Formula	System	Functional	Remark	O K-edge absorption cross section at the 1st of 2 peaks [Mb]	Peak absorption cross section at the oxygen K edge (2nd peak out of 2) [Mb]
amorphous InGaZnO4	O atom (neighbours Zn at 2.02 Å (which has 3 O), Zn at 2.03 Å (4 O), In at 2.16 Å (6 O), In at 2.17 Å (6 O); 2.52 Å from the defect) at an O vacancy (charge 0; the missing O was bonded to 1 Ga and 2 Zn; nearest metals Ga at 1.5 Å, Zn at 1.5 Å, Zn at 2.2 Å, Ga at 3.2 Å and Ga at 3.6 Å), broadened by 1 eV, energy scale aligned to the experimental peak of ZnO	LAK with a full core hole on r2SCAN geometries	not checked against measurements; a learned potential made the glass	1.08	0.71